Cl grain-boundary diffusion in the Σ = 11 (113)[1-10] symmetric tilt GB of FCC Ag | PBEsol (remark: the same calculation in r2SCAN missed its lab check) | activation energy for diffusion along [1-10] (including any defect formation energy): 1.05 eV | activation energy for diffusion along [33-2] (including any defect formation energy): 1.44 eV | change in diffusion activation energy from bulk to boundary (direction of lowest activation energy): -0.36 eV | lowest grain-boundary diffusion activation energy relative to bulk, including the segregation energy: -0.59 eV
P diffusion along the Σ3 (112)[1-10] symmetric tilt grain boundary in fcc Rh | PBEsol (remark: the same calculation in r2SCAN missed its lab check) | activation energy for diffusion along [1-10] (including any defect formation energy): 1.27 eV | activation energy for diffusion along [11-1] (including any defect formation energy): 2.67 eV | change in diffusion activation energy from bulk to boundary (direction of lowest activation energy): -1.24 eV | lowest grain-boundary diffusion activation energy relative to bulk, including the segregation energy: -2.51 eV
O diffusion along the coincidence interface of Cu(111) with N-terminated WC-type TaN(0001), matched at 4:3 surface cells, rotated by 30°, TaN strained by -0.6% and -0.6% | PBEsol (remark: the same calculation in r2SCAN missed its lab check; an idealized interface) | activation energy for diffusion along [-101] (including any defect formation energy): 0.82 eV | activation energy for diffusion along [1-21] (including any defect formation energy): 0.82 eV | change in diffusion activation energy from bulk to boundary (direction of lowest activation energy): 0.24 eV | lowest grain-boundary diffusion activation energy relative to bulk, including the segregation energy: -0.01 eV
molybdenum interfacial diffusion at the coincidence-lattice interface of Rh(111) against Al-terminated Al2O3(0001) in its α phase, 3:1 lattice match, 30° rotation, strains of -2.2% and -2.2% in Al2O3 | PBEsol (remark: the same calculation in r2SCAN missed its lab check; an idealized interface; the cell's two interfaces act on each other across the thin layer) | activation energy for diffusion along [-101] (including any defect formation energy): 2.85 eV | activation energy for diffusion along [1-21] (including any defect formation energy): 2.85 eV | change in diffusion activation energy from bulk to boundary (direction of lowest activation energy): -1.38 eV | lowest grain-boundary diffusion activation energy relative to bulk, including the segregation energy: -1.67 eV
migration of Zr atoms through the bulk ruthenium lattice | RPBE (remark: the same calculation in r2SCAN missed its lab check) | activation energy of diffusion, Ea, with any defect formation energy included: 4.43 eV
N diffusion along the bcc Mo Σ5[001](210) STGB | RPBE (remark: the same calculation in r2SCAN missed its lab check) | activation energy for diffusion along [1-20] (including any defect formation energy): 1.54 eV
C diffusion along the coincidence interface of Ru(0001) with N-terminated WC-type TaN(0001), 16:13 lattice match, 13.9° rotation, strains of 2.2% and 2.2% in TaN | RPBE (remark: the same calculation in r2SCAN missed its lab check; an idealized interface) | activation energy for diffusion along [2-1-10] (including any defect formation energy): 1.44 eV | activation energy for diffusion along [01-10] (including any defect formation energy): 1.44 eV | change in diffusion activation energy from bulk to boundary (direction of lowest activation energy): 0.04 eV | lowest grain-boundary diffusion activation energy relative to bulk, including the segregation energy: -0.49 eV
O diffusion along the coincidence interface of Ru(0001) with TiN(001), matched at 16:11 surface cells, rotated by 4.3°, TiN strained by 3.1% and -0.2% | RPBE (remark: the same calculation in r2SCAN missed its lab check; an idealized interface) | activation energy for diffusion along [2-1-10] (including any defect formation energy): 1.63 eV | activation energy for diffusion along [01-10] (including any defect formation energy): 1.63 eV | change in diffusion activation energy from bulk to boundary (direction of lowest activation energy): 0.65 eV | lowest grain-boundary diffusion activation energy relative to bulk, including the segregation energy: -1.57 eV